First-principles data

O grain boundary diffusion along the Σ9 (221)[1-10] symmetric tilt boundary in fcc Ir by DFT-PBEsol (remark: the same calculation in r2SCAN missed its lab check) => ΔE for moving the solute from its most stable bulk Ir site to the segregation site (negative = downhill) -0.99 eV
glassy Y2Si2O7, reaction Si-O + NH3 → Si-NH2 + H-O of one molecule with one Si-O bond, at one 1.61 Å bond picked for a low transition state, with the attacked Si bonded to 4 O, and the leaving O to 1 Si and 2 Y at angles of 88° and 141° to the bond by transition-state theory on r2SCAN+rVV10 (remark: not checked against measurements; a learned potential made the glass; other bonds change too; the highest of 2 saddles; includes the molecule's move from another atom, where it may react more easily; the attacked bond doesn't fully break; no tunnelling or back reaction) => log10 of the attempt frequency in s⁻¹ at 25 °C, including the zero-point energy factor 14.4, log10 of the attempt frequency in s⁻¹ at 400 °C, including the zero-point energy factor 13.8, log10 of the attempt frequency in s⁻¹ at 900 °C, including the zero-point energy factor 13.6
alpha-Al2O3 (R-3c), Hf on Al's site next to interstitial O, charge +2, spin 1/2, about C1 symmetry, nucleus: O with 1 O at 1.35 Å, 1 Al at 1.78 Å and 1 Hf at 2.45 Å, part of the defect and with the most spin by r2SCAN on HSE06 geometries (remark: the sign means little, as η is near 1) => nuclear quadrupole coupling constant of ¹⁷O -14.7 MHz
(Sc_Mg)_1(Li_Mg)_1 in rock-salt MgO, 16-f.u. cell, lowest arrangement found, stress-free, space group I4/mmm, pseudocubic axes a ≤ b ≤ c, single domain at 0 K and fixed strain by r2SCAN+rVV10 with PBEsol's Born charges and ε∞ (remark: this method missed its lab check; r2SCAN+rVV10 misses the rise in permittivity seen in real (Be,Mg)O films) => avg. static dielectric constant κ 10.6, static dielectric constant along a 10.6, static εr along b 10.6, static relative permittivity along the c axis 10.8
amorphous In-Ga oxide (In:Ga = 1:1), O atom (bonded to 1 In and 2 Ga at 1.86 to 2.20 Å), defect-free, quenched sample 6 by LAK on r2SCAN geometries (remark: such values missed their lab check; a learned potential made the glass) => C_Q(¹⁷O) 4.18 MHz
SiH3CH3* on Si-terminated C54-TiSi2(111) with 4.4 preadsorbed CH3CH(CH3)O* per nm², 1.36 nm² cell by rev-vdW-DF2 (remark: the surface itself rearranges; the layer rearranges into a lower form than its reference; an adsorbed state may be short-lived; the search may have missed a lower arrangement of the layer) => Bader charge on the adsorbate (net) 0.00 e, ΔWF on adsorption 0.01 eV, top harmonic vibrational frequency of the adsorbed species 3031 cm-1
surface obtained by adding 3.5 F atoms per nm² to bare W(110), recoil ejection of WF from the surface, kick along the outward normal to the group WF as a whole with ligands that it shared with its neighbours, which has 10 W-W and 1 F-W bonds to the surface and whose W lies 1.57 Å below the highest atom, 0.85 nm² cell at 0 K, one trajectory after a recoil of 11.69 eV by r2SCAN molecular dynamics => net spin moment inside the atomic spheres of the WF at 16.15 fs 0.00 μ_B, net spin moment inside the atomic spheres of the WF at 33.42 fs 0.00 μ_B, net spin moment inside the atomic spheres of the WF at 49.95 fs 0.00 μ_B, net spin moment inside the atomic spheres of the WF at 72.26 fs 2.46 μ_B, net spin moment inside the atomic spheres of the WF at 96.81 fs 2.92 μ_B, net spin moment inside the atomic spheres of the WF at 131.26 fs 3.56 μ_B
CuAu-I ordered GaInAs2 (P-4m2, No. 115), point defect Pd_i, an ordered alloy, in the lowest form on its migration path by DFT-PBEsol (remark: a rival form or path lies close; not checked against measurements) => V_rel (q = 0) 6.5 Å^3
bare Mo(110), band of the skeletal bend at N bonded to two C and two Mo (mixed with the antisymmetric Mo-N stretch of N bonded to two C and two Mo; the lower in wavenumber of 2 such; one mode per cell) at the reacting site after the step SiMe3(NMe2) → SiMe3* + NMe2*, 1.1 nm² cell by r2SCAN+rVV10 (remark: not checked against measurements; the product may have lower forms) => IIR per cell (E ⊥ surface) 0.0 km/mol
gaseous Cr(C6H6)(CO), name: (benzene)(carbonyl)chromium by ωB97M-V//ωB97X-D3(BJ) (remark: not checked against measurements) => IE_ad 5.11 eV
transition state of S penetration into the ferromagnetic Ni(100) surface, 1.8 S atoms/nm², between its most stable site on the surface and that 2.15 to 4.3 Å deep by rev-vdW-DF2 (remark: the saddle leads to a state with a displaced host atom) => maximum host-atom displacement 1.38 angstrom, host-lattice strain energy 2.68 eV
hafnium(IV) silicate (HfSiO4) (I4_1/amd, No. 141), point defect V_Si, charge +2, spin 2, about Cs symmetry, nucleus: O with 1 Si at 1.63 Å and 2 Hf at 2.13 to 2.32 Å, 2.2 Å from the atom with the most spin by r2SCAN on HSE06 geometries (remark: a lower, rearranged state exists; the state is in doubt; in a test radical the isotropic part was over 25% off the all-electron value) => ¹⁷O Fermi contact term -21.6 MHz, uniaxial hyperfine constant b of the oxygen-17 nucleus (A∥ = a + 2b) -4.81 MHz